Simulation summary

According to HSE06 + Boltzmann transport with a constant relaxation time, hexagonal ZnCaGe (P63/mmc, no. 194) (r2SCAN-relaxed structure) (remark: the same calculation in r2SCAN missed its lab check on Hall coefficients for a constant mean free path; its Fermi surface is small, so slight doping could change this greatly; the mean Hall coefficient's sign depends on the scattering that is assumed) has an ordinary weak-field Hall coefficient at 295 K (negative if electron-like) (field along a) of 196 ×10⁻¹⁰ m³/C, an ordinary weak-field Hall coefficient at 295 K (negative if electron-like) (field along c) of 1080 ×10⁻¹⁰ m³/C and an ordinary weak-field Hall coefficient at 295 K (negative if electron-like) (averaged over directions) of 493 ×10⁻¹⁰ m³/C.